First-principles data

CaBrCl [P2/m], (110) surface, 7.1 Å film by LDA (remark: doubtful: it includes the strain energy of another functional's geometry) → specific surface energy 0.38 J m⁻²
Mg2CdHgTe4 [No. 8], (0 1 0) surface plane, 7.0 Å thick layer by PBE → specific surface energy 0.25 J m⁻²